DFT results

dimethylamine adsorbed on an adsorbate-free Nb(110) surface, adsorbed as the whole molecule, 0.81 per square nanometre | rev-vdW-DF2 | length of the shortest adsorbate-to-surface N-Nb bond 2.38 angstrom